crystal; case; functional; remark; result
hcp Ru(0001) (bottom) / NiAl(110) in the CsCl structure (top); listed bottom to top, 13:7 surface-cell match, strain ≤ 1.1%, close-packed rows parallel; r2SCAN; an idealized interface; "net charge per unit area of the bottom Ru from Bader analysis -5.1 e/nm²; areal net Bader charge of the upper NiAl 5.1 e/nm²"
hcp Ru(0001) / 4 atomic planes of fcc Ir(111) / hcp Ru(0001) junction; bottom-up layer order, up to 0.4% applied strain, close-packed rows parallel; r2SCAN; an idealized interface; "net charge per unit area of the bottom Ru from Bader analysis 1.9 e/nm²; net areal charge of the Ir from Bader (QTAIM) partitioning -3.7 e/nm²; σ_Bader(Ru, top) 1.9 e/nm²"